| Crystal | Space group | Method | Remark | Formation energy [eV/atom] | lab value |
|---|---|---|---|---|---|
| Au₂HfAl | Fm3̄m | MACE-MPA-0 (a learned potential that was trained on PBE), at its own relaxed structure and not DFT's | - | -0.50 | - |
| ε-iron monosilicide | - | r2SCAN+D3 | - | -0.34 | formation enthalpy -18.8 kcal/mol, or -0.408 eV/atom (293 K, aluminium solution calorimetry) |
| zircon-type yttrium orthoarsenate | - | rVV10 | - | -2.50 | - |
| Co₃Al₂Si₃O₁₂ | Ia3̄d | HSEsol | - | -2.61 | - |
| tephroite (manganese(II) orthosilicate) | - | BLYP | - | -2.06 | formation enthalpy -1730.5 kJ/mol (298 K) |
| tetragonal potassium dioxide | - | DFT-r2SCAN | - | -0.93 | formation enthalpy -68 kcal/mol (298 K) |
| SrMgF₄ (strontium magnesium tetrafluoride) | P2₁ | HSE06+D3 | - | -3.93 | - |
| halite (table salt) | - | r2SCAN+D3 | - | -2.17 | formation enthalpy -411 kJ/mol (298 K, bomb calorimetry) |
| Bi₃FeMo₂O₁₂ (bismuth iron molybdate) | C2/c | PBE+D3 | D3 may have made this false | -1.67 | - |
| P₂Se₅ (diphosphorus pentaselenide) | P2₁/c | HSE06+D3 | - | -0.01 | - |
| claudetite (diarsenic trioxide) | P2₁/c | HSEsol | - | -1.25 | formation enthalpy -156.2 kcal/mol (claudetite, single crystal, 298 K) |
| Sr₃Cu₂Sc₂O₅S₂ | I4/mmm | PBE0 | - | -2.57 | - |
| α-sodium trioxovanadate(V) | C2/c | rVV10 | - | -2.47 | formation enthalpy -1147 kJ/mol (monoclinic, 298 K) |
| rocksalt lanthanum monoantimonide | Fm3̄m | r2SCAN+rVV10 | - | -1.52 | formation enthalpy -70.8 kcal/mol, or -1.54 eV/atom (NaCl type) |
| SbAs (antimony arsenide) | R3m | r2SCAN+rVV10 | - | -0.01 | - |
| FeSi-type manganese silicide | - | SCAN | - | -0.34 | formation enthalpy -60.2 kJ/mol |